First-principles data

Q: What does r²SCAN give for tetragonal Ga4Pd8Ca in I4/mmm?
A: The DOS at E_F is 0.31 per eV per atom.

Task: estimate the r²SCAN result for tetragonal Ga4Pt3RuY2 in P-4m2.
Answer: Y 4d partial density of states at the Fermi level per eV per Y atom 0.64, Ru 4d partial density of states at the Fermi level per eV per Ru atom 0.50, Pt 5d partial density of states at the Fermi level per eV per Pt atom 0.20, Ga 4s partial density of states at the Fermi level per eV per Ga atom 0.044 and Ga 4p partial density of states at the Fermi level per eV per Ga atom 0.37

Q: What does r2SCAN shifted to the HSE06 gap give for Tl2RuOF5 in I4mm?
A: The n(E ⊥ c) at 589 nm is 1.92 and the refractive index n_c at 589 nm is 2.03.

Q: What does r2SCAN+rVV10 give for monoclinic BiPS4 in P21/c?
A: The ΔE_f is -0.38 eV atom⁻¹.

Q: What does r²SCAN give for tetragonal Al2Cu2Pd2HfMg in P-4m2?
A: The position of the reflectivity dip is 410 nm and the reflectance at the dip minimum is 39 %.

Q: What does r²SCAN give for trigonal AgZrB in P-3m1?
A: The principal EFG component V_zz at the Zr site is 4.67 ×10²¹ V/m², the EFG asymmetry parameter η at the Zr site is 0.00, the Zr quadrupolar coupling constant C_Q (absolute value) is 19.9 MHz, the highest-frequency Zr NQR line is 5.96 MHz, the principal EFG component V_zz at the Ag site is 1.20 ×10²¹ V/m² and the EFG asymmetry parameter η at the Ag site is 0.00.

Task: estimate the HSE result for KPbVO5 in C2/c.
Answer: computed VBM–CBM gap 2.67 eV

Q: What does r2SCAN + SOC give for triclinic C16H15BrN2O in P-1?
A: The SOC-induced valence-band spin splitting is 0.00 meV, the linear-in-k valence-band spin-splitting parameter is 0.00 eV Å, the spin splitting of the conduction band is 0.00 meV and the spin-splitting coefficient α for conduction electrons is 0.00 eV Å.